Simulation summary

[transition-state theory on rev-vdW-DF2//r²SCAN+rVV10] dehydrated a-SiO2 (1.4 free OH nm⁻², strained and exposed Si), reaction HfCp(NMe2)3 → Hf(C5H5)(NMe2)2* + NMe2* (opening one of the surface's Si-O bonds; HfCp(NMe2)3 = (cyclopentadienyl)tris(dimethylamido)hafnium), 1.45 nm² supercell, gas pressure 10 Pa (remark: this method missed its lab check on sticking probabilities; a lower path may exist; an unconfirmed saddle; one patch of a glass that a learned potential made; the adsorbed molecule has a nearly broken bond; the slab has a lower form; with estimated vibrations): log10 of net reaction events per site per second at 150 °C, disregarding competing reactions = 2.3, log10 of net reaction events per site per second at 250 °C, disregarding competing reactions = 4.0, log10 of net reaction events per site per second at 350 °C, disregarding competing reactions = 4.0, log10 of net reaction events per site per second at 450 °C, disregarding competing reactions = 4.0